Simulation summary

Crystal; System; Theory; Remark; Transition level above valence band of bixbyite In2O3 (+2/+1) [eV]
vacant O site near the interface of amorphous Al2O3 on bixbyite-phase In2O3(001); site in the amorphous Al2O3 film, 1.1 Å off interface 2, bonds to 3 aluminum and 1 indium; TASK; "one site in one model; one charge is only metastable; a nearby site is lower; a lower state of another sort isn't counted; not converged with the cell's size; a charge may be bound only by the small cell; a lower structure may be missing; the same calculation in HSE06 missed its lab check"; 3.68